crystal  space group  system  functional  remark  mean atomic volume [A^3/atom]
perovskite NiKF3  #221  -0.8% isotropic strain within the (001) plane  DFT-PBEsol  doubtful  12.2
trigonal ordered WS0.25Se1.75  #156  +1.2% isotropic strain within the (0001) plane  PBE+D3(BJ)  -  19.9